{"formula": "InGaZnO4 in the amorphous state", "case": "O atom (bonded to 3 In and 1 Ga; 2.28 Å from the defect) at an O vacancy (charge +2; the missing O was bonded to 3 In and 1 Ga; nearest metals Ga at 2.1 Å, In at 2.3 Å, In at 2.4 Å, In at 2.5 Å and Zn at 3.1 Å)", "xc": "HSE06 on r2SCAN geometries", "remark": "such values missed their lab check; a learned potential made the glass; includes a lasting rearrangement of the glass", "C_Q(¹⁷O) [MHz]": 3.09}
{"formula": "a-HfO2 slab with 6.7 surface OH per nm²", "case": "reaction O-H* + HfCp(NMe2)3 → O-Hf(C5H5)(NMe2)2* + HNMe2 (HfCp(NMe2)3 = (cyclopentadienyl)tris(dimethylamido)hafnium) at a full inhibitor layer of ethanethiol (bound by EtSH + OH* → C2H5S* + H2O; 3.3 per nm²), less one molecule per cell,, at a gas pressure of 10 Pa, in a 1.19 nm² simulation cell", "xc": "transition-state theory on HSE06-D3(BJ)//r2SCAN+rVV10", "remark": "not checked against measurements; a lower path may exist; one patch of a glass that a learned potential made; with estimated vibrations", "log10(k/s⁻¹) from the adsorbed state at 250 °C": -5.3}
{"formula": "Si(001)-(2×1):H surface, apart from the reacting sites", "case": "reaction SbH3(g) → SbH2* + H* (dissociative adsorption) at the two atoms of one dimer (bare Si and bare Si), 2.36 nm² surface cell", "xc": "HSE06-D3(BJ)//r2SCAN+rVV10 with a ωB97M-V cluster correction", "remark": "not checked against measurements", "adsorption energy of the reactant before it reacts (negative values mean binding) [eV]": -0.88, "energy of reaction, from isolated reactants to product [eV]": -2.87}
{"formula": "pristine Mo(110)", "case": "reaction IiPr → C9H15N2* + H* (by C-H scission; IiPr = 1,3-diisopropylimidazol-2-ylidene), at a gas pressure of 10 Pa, in a 1.12 nm² simulation cell", "xc": "transition-state theory on optB88-vdW//r2SCAN+rVV10", "remark": "r2SCAN+rVV10 missed its lab check on sticking probabilities; assumes that the H is carried off", "log10 of the site-normalised net rate (s⁻¹) at 150 °C, parallel reactions not considered": 4.1, "log10 of the site-normalised net rate (s⁻¹) at 250 °C, parallel reactions not considered": 4.3, "log10 of the site-normalised net rate (s⁻¹) at 350 °C, parallel reactions not considered": 4.2, "log10 of the site-normalised net rate (s⁻¹) at 450 °C, parallel reactions not considered": 4.2}
{"formula": "ScF3(100) at its fivefold site", "case": "reaction Sc(CH3)2* + F* → Sc vacancy + ScF(CH3)2(g) at a top Sc atom (originally bonded to 5 F), 1.62 nm² cell", "xc": "RPBE//r2SCAN+rVV10", "remark": "not checked against measurements; the vacancy's form may be peculiar to r2SCAN+rVV10", "energy to desorb the etch product [eV]": 3.35}
{"formula": "silver at the Σ17 (410)[001] symmetric tilt boundary in face-centered cubic copper", "case": "one Cu atom replaced by solute per 0.79 nm² of GB, 1.9 Å from the boundary plane", "xc": "r2SCAN", "remark": "this method missed its lab check", "E_seg relative to a substitutional site in bulk Cu (negative if bound) [eV]": -0.12}
{"formula": "dissociation of adsorbed C2H2 into 2 adsorbed CH on Rh(111) at an O precoverage of 11.9 nm⁻²", "case": "surface cell area 1.01 nm²", "xc": "optB88-vdW//rev-vdW-DF2", "remark": "not checked against measurements; the layer rearranges into a higher form than its reference, and a lower one may exist", "reaction energy at infinite separation of the adsorbed species [eV]": 0.09}
{"formula": "amorphous HfO2 on single-layer WSe2", "case": "Hf atom (bonded to 7 O at 1.99 to 2.26 Å; 2.2 Å into the amorphous HfO2 from the interface) in a stack", "xc": "r2SCAN ΔSCF on HSE06+D3(BJ) geometries", "remark": "atoms' shifts narrowly missed their lab check; one small model of the interface; the frozen core made Hf's shifts 21% too large in test molecules", "Hf 4f CLS vs. mean BE inside a-HfO2 [eV]": 0.06}